PtNi$_2$Al$_3$ (Cmmm), (010) surface plane, 6.2 Å thick film
functional: PBEsol
E$_{surf}$: 1.80 J m⁻²

ThCr2Si2-type BaRh$_2$As$_2$, (101) surface plane, 3.8 Å thick film
functional: rev-vdW-DF2
E$_{surf}$: 1.09 J m⁻²

B8 magnesium telluride, (10-10) surface plane, 10.9 Å thick film
functional: r2SCAN
E$_{surf}$: 0.48 J m⁻²

In$_4$NAs$_3$ (R3m), (11-20) surface plane, 8.1 Å thick film
functional: PET-OMAD-S (machine-learned potential)
E$_{surf}$: 0.35 J m⁻²

Cd3Se2Te (P3m1), (11-20) surface, 4.5 Å film
functional: PBE
E$_{surf}$: 0.18 J m⁻²

cubic K2SiF6 (Fm-3m), (110) surface, 11.4 Å film
functional: PBE
remark: doubtful: it includes the strain energy of another functional's geometry
E$_{surf}$: 0.17 J m⁻²

ordered PdGe$_{0.5}$Si$_{0.5}$ (Pmn2$_1$), (100) surface plane, 5.2 Å thick film
functional: PBEsol
remark: doubtful: it includes the strain energy of another functional's geometry
E$_{surf}$: 1.33 J m⁻²

Fe (Fm-3m), (111) surface, 11.8 Å film
functional: PBE
remark: doubtful: it includes the strain energy of another functional's geometry
E$_{surf}$: 2.79 J m⁻²
experimental value: Fe (Im-3m): mean surface energy 1.95 J/m² (in ultra high vacuum or helium)

rutile-type tungsten(IV) oxide, (001) surface plane, 4.1 Å thick film
functional: PBEsol
remark: doubtful: it includes the strain energy of another functional's geometry
E$_{surf}$: 2.01 J m⁻²

corundum-type In2O3 (R-3c), (0001) surface, 14.5 Å film
functional: PBEsol
E$_{surf}$: 1.21 J m⁻²

Li$_2$PbGeS$_4$ (I-42m), (100) surface plane, 16.2 Å thick film
functional: PBEsol
E$_{surf}$: 0.42 J m⁻²

indium monochloride (Cmcm), (100) surface plane, 4.3 Å thick film
functional: LDA
remark: doubtful: it includes the strain energy of another functional's geometry
E$_{surf}$: 0.28 J m⁻²

C49 zirconium disilicide, (110) surface plane, 3.6 Å thick film
functional: PBEsol
E$_{surf}$: 2.12 J m⁻²

Sc$_2$InAlN$_4$ (C2/m), (010) surface plane, 7.9 Å thick film
functional: PET-MAD-S 1.6 (machine-learned potential)
E$_{surf}$: 2.54 J m⁻²

Hf$_2$ZrCN$_2$ (P-3m1), (10-10) surface plane, 11.3 Å thick film
functional: PBE
E$_{surf}$: 2.66 J m⁻²

titanium(II) selenide (P6$_3$/mmc), (10-10) surface plane, 5.8 Å thick film
functional: PBEsol
E$_{surf}$: 0.84 J m⁻²

ordered Sc$_{0.25}$Al$_{0.75}$N (Cm), (010) surface plane, 8.0 Å thick film
functional: optB88-vdW
remark: doubtful: it includes the strain energy of another functional's geometry
E$_{surf}$: 2.13 J m⁻²

hexagonal trisodium bismuthide (P6$_3$/mmc), (0001) surface plane, 8.4 Å thick film
functional: r2SCAN
E$_{surf}$: 0.38 J m⁻²

diiron silicide (I4/mmm), (001) surface plane, 13.2 Å thick film
functional: LDA
remark: doubtful: it includes the strain energy of another functional's geometry
E$_{surf}$: 3.74 J m⁻²

HfCoSi (F-43m), (110) surface, 10.2 Å film
functional: r2SCAN+rVV10
remark: doubtful: it includes the strain energy of another functional's geometry
E$_{surf}$: 2.14 J m⁻²

scheelite-type yttrium orthoarsenate (I4$_1$/a), (001) surface plane, 11.1 Å thick film
functional: LAK
remark: doubtful: it includes the strain energy of another functional's geometry
E$_{surf}$: 0.95 J m⁻²

B2 GaCo (Pm-3m), (110) surface, 8.2 Å film
functional: PBEsol
remark: doubtful: it includes the strain energy of another functional's geometry
E$_{surf}$: 1.81 J m⁻²

HfMoN$_2$ (P-6m2), (11-20) surface plane, 5.4 Å thick film
functional: PW91
remark: doubtful: it includes the strain energy of another functional's geometry
E$_{surf}$: 0.96 J m⁻²

2-MnP4 (P-1), (001) surface, 9.8 Å film
functional: PBE+U
remark: doubtful: it includes the strain energy of another functional's geometry
E$_{surf}$: 1.51 J m⁻²